Computed values

r2SCAN meta-GGA gives an O atom (neighbours Ga at 1.84 Å (which has 4 O), Ga at 2.00 Å (4 O), In at 2.21 Å (5 O); 2.5 Å from the defect) at an O vacancy (charge +1; the missing O was bonded to 1 In and 2 Ga; nearest metals Ga at 1.5 Å, Ga at 1.7 Å, In at 2.4 Å, In at 3.4 Å and In at 3.7 Å) in amorphous phase of InGaZnO4 (270 K/ps quench) (remark: not checked against measurements; a learned potential made the glass; this form is never the stable one in HSE06) a ¹⁷O isotropic hfcc of -132 MHz, an oxygen-17 principal hyperfine parameter A of smallest magnitude of -116 MHz, a principal ¹⁷O hyperfine coupling constant of intermediate magnitude of -117 MHz and a ¹⁷O hyperfine coupling Azz (largest-magnitude principal value) of -164 MHz.